Calculated properties

* a-InGaZnO4 at a low density of 5.24 g/cm³, O atom (bonded to 1 In, 1 Ga and 1 Zn; to 1 In, 1 Ga and 2 Zn without the defect; 2.75 Å from the defect) at an O vacancy holding one H (charge -1; as H on metal; the missing O was bonded to 1 In, 2 Ga and 1 Zn; nearest metals Zn at 1.6 Å, In at 2.0 Å, Ga at 2.3 Å, In at 3.2 Å and Ga at 3.4 Å): r2SCAN (remark: not checked against measurements; a learned potential made the glass; it may ionize in a larger cell; metals trap two of the electrons, and in HSE06 such forms are almost never as stable as charge +1; without the cell's charged background, about 0.2 eV higher per unit of positive charge; with the core hole its sign may differ) initial-state ΔBE(O 1s) vs. the O mean in the defect-free film -0.22 eV, defect-induced initial-state shift in the O 1s binding energy of the same atom -0.53 eV
* amorphous In-Ga-Zn oxide (In:Ga:Zn = 1:1:2), O atom (bonded to 1 In and 3 Zn; 3.79 Å from the defect) at an O vacancy holding one H (charge +1; as H on metal; the missing O was bonded to 1 In, 1 Ga and 2 Zn; nearest metals Zn at 1.9 Å, Ga at 1.9 Å, In at 2.2 Å, Zn at 2.4 Å and In at 3.4 Å): r2SCAN (remark: not checked against measurements; a learned potential made the glass; without the cell's charged background, about 0.2 eV higher per unit of positive charge; with the core hole its sign may differ) initial-state ΔBE(O 1s) vs. the O mean in the defect-free film -0.41 eV, defect-induced initial-state shift in the O 1s binding energy of the same atom -0.12 eV
* amorphous In-Ga-Zn-O (In:Ga:Zn = 1:2:1), O atom (bonded to 1 In and 2 Ga; 3.03 Å from the defect) at an O vacancy holding one H (charge +1; as H on metal; the missing O was bonded to 1 In and 2 Ga; nearest metals Ga at 1.8 Å, In at 1.9 Å, Ga at 2.2 Å, Ga at 3.6 Å and Ga at 3.7 Å): r2SCAN (remark: not checked against measurements; a learned potential made the glass; includes a lasting rearrangement of the glass; without the cell's charged background, about 0.2 eV higher per unit of positive charge; with the core hole its sign may differ) initial-state ΔBE(O 1s) vs. the O mean in the defect-free film -0.29 eV, defect-induced initial-state shift in the O 1s binding energy of the same atom 0.14 eV
* a-In-Zn-O (cation ratio In:Zn = 1:3), O atom (neighbours Zn at 1.91 Å (which has 3 O), Zn at 2.01 Å (4 O), Zn at 2.08 Å (4 O), Zn at 2.11 Å (4 O), Zn at 2.47 Å (5 O)), defect-free, quenched sample 3: r2SCAN (remark: not checked against measurements; a learned potential made the glass) initial-state ΔBE(O 1s) vs. the O mean in the defect-free film 0.11 eV
* a-In-Ga-O (cation ratio In:Ga = 3:1), O atom (bonded to 2 In and 1 Ga; 3.28 Å from the defect) at an O vacancy (charge +2; the missing O was bonded to 1 In and 2 Ga; nearest metals Ga at 2.1 Å, In at 2.3 Å, Ga at 2.8 Å, In at 3.4 Å and Ga at 3.4 Å): r2SCAN (remark: not checked against measurements; a learned potential made the glass; includes a lasting rearrangement of the glass; without the cell's charged background, about 0.2 eV higher per unit of positive charge; with the core hole its sign may differ) initial-state ΔBE(O 1s) vs. the O mean in the defect-free film -0.28 eV, defect-induced initial-state shift in the O 1s binding energy of the same atom 0.02 eV
* amorphous Ga-Zn oxide (Ga:Zn = 2:1), O atom (bonded to 3 Ga; 3.00 Å from the defect) at interstitial H (charge +1; as a hydroxyl; nearest metals Ga at 2.4 Å, Zn at 2.5 Å, Ga at 2.7 Å, Ga at 2.8 Å and Zn at 2.8 Å): r2SCAN (remark: not checked against measurements; a learned potential made the glass; without the cell's charged background, about 0.2 eV higher per unit of positive charge; with the core hole its sign may differ) initial-state ΔBE(O 1s) vs. the O mean in the defect-free film 0.63 eV, defect-induced initial-state shift in the O 1s binding energy of the same atom 0.06 eV
* amorphous In-Ga-Zn-O (In:Ga:Zn = 2:2:1), O atom (bonded to 1 In, 1 Ga and 1 Zn; 3.74 Å from the defect) at interstitial H (charge -1; as a hydroxyl; nearest metals Ga at 2.3 Å, In at 2.7 Å, Ga at 2.9 Å, In at 2.9 Å and Ga at 2.9 Å): r2SCAN (remark: not checked against measurements; a learned potential made the glass; metals trap two of the electrons, and in HSE06 such forms are almost never as stable as charge +1; without the cell's charged background, about 0.2 eV higher per unit of positive charge; with the core hole its sign may differ) initial-state ΔBE(O 1s) vs. the O mean in the defect-free film 0.00 eV, defect-induced initial-state shift in the O 1s binding energy of the same atom 0.11 eV
* amorphous In-Ga-Zn-O (In:Ga:Zn = 4:1:1), O atom (bonded to 3 In and 1 Ga; 2.54 Å from the defect) at an O vacancy holding one H (charge +1; as H on metal; the missing O was bonded to 2 In and 1 Ga; nearest metals In at 2.0 Å, In at 2.2 Å, Ga at 2.9 Å, In at 3.3 Å and In at 3.9 Å): r2SCAN (remark: not checked against measurements; a learned potential made the glass; includes a lasting rearrangement of the glass; without the cell's charged background, about 0.2 eV higher per unit of positive charge; with the core hole its sign may differ) initial-state ΔBE(O 1s) vs. the O mean in the defect-free film 0.36 eV, defect-induced initial-state shift in the O 1s binding energy of the same atom 0.42 eV
* amorphous Ga-Zn oxide (Ga:Zn = 5:1), O atom (bonded to 3 Ga and 1 Zn; 3.78 Å from the defect) at interstitial H (charge +1; as a hydroxyl; nearest metals Ga at 2.4 Å, Ga at 2.6 Å, Ga at 2.6 Å, Ga at 2.8 Å and Ga at 3.4 Å): r2SCAN (remark: not checked against measurements; a learned potential made the glass; includes a lasting rearrangement of the glass; without the cell's charged background, about 0.2 eV higher per unit of positive charge; with the core hole its sign may differ) initial-state ΔBE(O 1s) vs. the O mean in the defect-free film 0.44 eV, defect-induced initial-state shift in the O 1s binding energy of the same atom 0.01 eV
* amorphous In-Ga-Zn oxide (In:Ga:Zn = 1:3:2), O atom (bonded to 1 In and 2 Ga; 2.94 Å from the defect) at interstitial H (charge -1; as H on metal; nearest metals Zn at 1.8 Å, In at 1.9 Å, Ga at 2.7 Å, In at 3.2 Å and Ga at 3.2 Å): r2SCAN (remark: not checked against measurements; a learned potential made the glass; usually not the lowest form at this charge; without the cell's charged background, about 0.2 eV higher per unit of positive charge; with the core hole its sign may differ) initial-state ΔBE(O 1s) vs. the O mean in the defect-free film 0.31 eV, defect-induced initial-state shift in the O 1s binding energy of the same atom -0.12 eV
* amorphous In-Ga-Zn-O (In:Ga:Zn = 1:1:4), O atom (bonded to 1 Ga and 2 Zn; 3.33 Å from the defect) at interstitial H (charge -1; as H on metal; nearest metals In at 1.8 Å, Ga at 2.4 Å, Zn at 2.6 Å, Zn at 2.7 Å and Ga at 3.3 Å): r2SCAN (remark: not checked against measurements; a learned potential made the glass; usually not the lowest form at this charge; without the cell's charged background, about 0.2 eV higher per unit of positive charge; with the core hole its sign may differ) initial-state ΔBE(O 1s) vs. the O mean in the defect-free film -0.33 eV, defect-induced initial-state shift in the O 1s binding energy of the same atom -0.06 eV
* amorphous form of Ga2O3, O atom (bonded to 2 Ga; 3.69 Å from the defect) at interstitial H (charge -1; as a hydroxyl; nearest metals Ga at 2.4 Å, Ga at 2.5 Å, Ga at 2.5 Å, Ga at 2.6 Å and Ga at 2.7 Å): r2SCAN (remark: not checked against measurements; a learned potential made the glass; metals trap two of the electrons, and in HSE06 such forms are almost never as stable as charge +1; includes a lasting rearrangement of the glass; without the cell's charged background, about 0.2 eV higher per unit of positive charge; with the core hole its sign may differ) initial-state ΔBE(O 1s) vs. the O mean in the defect-free film -0.98 eV, defect-induced initial-state shift in the O 1s binding energy of the same atom 0.10 eV
* amorphous In-Zn oxide (In:Zn = 2:1), O atom (bonded to 3 In and 1 Zn; to 2 In and 1 Zn without the defect; 3.42 Å from the defect) at interstitial H (charge -1; as a hydroxyl; nearest metals In at 2.5 Å, In at 2.8 Å, In at 2.8 Å, In at 3.1 Å and In at 3.4 Å): r2SCAN (remark: not checked against measurements; a learned potential made the glass; metals trap two of the electrons, and in HSE06 such forms are almost never as stable as charge +1; includes a lasting rearrangement of the glass; without the cell's charged background, about 0.2 eV higher per unit of positive charge; with the core hole its sign may differ) initial-state ΔBE(O 1s) vs. the O mean in the defect-free film -0.30 eV, defect-induced initial-state shift in the O 1s binding energy of the same atom -0.37 eV
* amorphous In-Ga-Zn-O (In:Ga:Zn = 3:1:1), O atom (bonded to 3 In and 1 Ga; 3.31 Å from the defect) at an O vacancy (charge 0; the missing O was bonded to 2 In and 2 Zn; nearest metals In at 1.8 Å, Zn at 2.0 Å, Zn at 2.1 Å, In at 2.4 Å and Zn at 3.2 Å): r2SCAN (remark: not checked against measurements; a learned potential made the glass; with the core hole its sign may differ) initial-state ΔBE(O 1s) vs. the O mean in the defect-free film 0.21 eV, defect-induced initial-state shift in the O 1s binding energy of the same atom 0.07 eV
* amorphous In-Ga-Zn-O (In:Ga:Zn = 2:1:1), O atom (bonded to 1 In, 1 Ga and 2 Zn; 3.00 Å from the defect) at an O vacancy (charge 0; the missing O was bonded to 1 In, 1 Ga and 1 Zn; nearest metals Zn at 1.5 Å, Ga at 1.7 Å, In at 2.1 Å, Ga at 2.9 Å and Zn at 3.5 Å): r2SCAN (remark: not checked against measurements; a learned potential made the glass; with the core hole its sign may differ) initial-state ΔBE(O 1s) vs. the O mean in the defect-free film 0.31 eV, defect-induced initial-state shift in the O 1s binding energy of the same atom 0.01 eV
* amorphous In-Ga-Zn-O (In:Ga:Zn = 1:3:6), O atom (neighbours Zn at 1.97 Å (which has 4 O), Zn at 2.01 Å (5 O), Zn at 2.05 Å (5 O), In at 2.10 Å (6 O)), defect-free, quenched sample 1: r2SCAN (remark: not checked against measurements; a learned potential made the glass) initial-state ΔBE(O 1s) vs. the O mean in the defect-free film -0.22 eV
* amorphous In-Ga-Zn-O (In:Ga:Zn = 2:3:1), O atom (bonded to 2 In and 1 Ga; 3.16 Å from the defect) at interstitial H (charge -1; as a hydroxyl; nearest metals Zn at 2.4 Å, In at 2.5 Å, In at 2.5 Å, In at 2.6 Å and In at 2.9 Å): r2SCAN (remark: not checked against measurements; a learned potential made the glass; metals trap two of the electrons, and in HSE06 such forms are almost never as stable as charge +1; includes a lasting rearrangement of the glass; without the cell's charged background, about 0.2 eV higher per unit of positive charge; with the core hole its sign may differ) initial-state ΔBE(O 1s) vs. the O mean in the defect-free film -0.15 eV, defect-induced initial-state shift in the O 1s binding energy of the same atom -0.24 eV
* amorphous form of In2O3, O atom (bonded to 4 In; 2.99 Å from the defect) at an O vacancy (charge 0; the missing O was bonded to 3 In; nearest metals In at 1.7 Å, In at 2.0 Å, In at 2.6 Å, In at 3.8 Å and In at 3.8 Å): r2SCAN (remark: not checked against measurements; a learned potential made the glass; it may ionize in a larger cell; with the core hole its sign may differ) initial-state ΔBE(O 1s) vs. the O mean in the defect-free film 0.70 eV, defect-induced initial-state shift in the O 1s binding energy of the same atom 0.04 eV
* amorphous In-Ga-Zn-O (In:Ga:Zn = 5:1:6), O atom (bonded to 2 In and 2 Zn; 3.82 Å from the defect) at an O vacancy holding one H (charge +1; as H on metal; the missing O was bonded to 1 In, 1 Ga and 1 Zn; nearest metals Ga at 1.8 Å, In at 2.0 Å, Zn at 2.8 Å, In at 3.4 Å and Zn at 3.7 Å): r2SCAN (remark: not checked against measurements; a learned potential made the glass; without the cell's charged background, about 0.2 eV higher per unit of positive charge; with the core hole its sign may differ) initial-state ΔBE(O 1s) vs. the O mean in the defect-free film -0.14 eV, defect-induced initial-state shift in the O 1s binding energy of the same atom 0.04 eV